Calculated properties

| Formula | Space group | System | Functional | Remark | Energy relative to the P2/m order [meV/atom] |
|---|---|---|---|---|---|
| Sc$_{5}$Ga$_{3}$N$_{8}$ | #65 | - | mBEEF | doubtful: it includes the strain energy of another functional's geometry | 14.45 |
| Ga$_{2}$SeS | #160 | R3m atomic arrangement with 50% mixed pairs | MS-B86bl | doubtful: it includes the strain energy of another functional's geometry | -0.224 |
| HfZr$_{2}$PtSe$_{8}$ | #1 | - | HSE06+D3(BJ) | doubtful: it includes the strain energy of another functional's geometry | 17.32 |
| CaPbSn2Te4 | Imma | Imma order with 46% unlike pairs | HSE06 | - | 0.011 |
| Cr$_{2}$TaNbC$_{4}$ | #74 | Imma atomic arrangement with 62% mixed pairs | HSE06 | not the ground state; doubtful: it includes the strain energy of another functional's geometry | 18.53 |
| PbSn$_{2}$HgSe$_{4}$ | #65 | - | HSE06 | doubtful: it includes the strain energy of another functional's geometry | -4.659 |
| HfTiTe4 | P-1 | - | HSE06+D3(BJ) | doubtful: it includes the strain energy of another functional's geometry | -1.657 |
| Ag3Rb2KO6 | C2/m | C2/m order with 33% unlike pairs | PBEsol | - | 0.462 |
| Rb$_{2}$PbHfSe$_{4}$ | #1 | - | r2SCAN | - | -10.55 |
| Ni$_{2}$GaSnAl | #11 | - | mBEEF | doubtful: it includes the strain energy of another functional's geometry | 4.077 |
| SbTeSe$_{4}$ | #5 | - | HSE06+D3(BJ) | doubtful: it includes the strain energy of another functional's geometry | 0.057 |
| La4GeAsSe2 | Cmmm | - | SevenNet-0 (machine-learned potential) | - | 8.919 |